[DFT-PBEsol] Sn diffusion along the coincidence interface of Mo(001) with TiN(001), 8:9 supercell match, relative rotation 45°, with the strain (-0.7% and -0.7%) applied to TiN (remark: the same calculation in r2SCAN missed its lab check; an idealized interface): excess energy of Sn on a substitutional site over the most favorable Sn configuration there = 0.00 eV, E(Sn_Mo + V_Mo pair) − E(most stable Sn state there) = 0.55 eV, ΔE of the Sn interstitial or interstitialcy vs. the most stable Sn configuration there = 2.07 eV